Calculations on interstitial V in Nb4N3 [I4/mmm] with optB86b-vdW on r2SCAN geometries (remark: not checked against measurements) yield an E_sol(V) vs. bulk V of 4.93 eV.

Calculations on a Sb-for-Ti substitution in Ti2N [P4_2/mnm] with r²SCAN (remark: not checked against measurements; may not be converged with the cell's size) yield a Sb impurity formation energy, referenced to bulk Sb and bulk Ti of 4.56 eV.

Calculations on a Ru-for-Sc substitution in ScAl [Pm-3m] with optB86b-vdW on r2SCAN geometries (remark: not checked against measurements; may not be converged with the cell's size) yield a Ru impurity formation energy, referenced to bulk Ru and bulk Sc of 0.59 eV.

Calculations on F bound to the C vacancy in MoC [P-6m2] (F with 6 Mo and 8 C neighbors, incl. vacancy formation, μ_F from HF with H2 released, μ_C from pure C) with PBEsol on rescaled r2SCAN geometries (remark: not checked against measurements) yield a heat of solution without zero-point correction of 2.57 eV and a zero-point-corrected dissolution energy (zero-point term from r²SCAN) of 2.52 eV.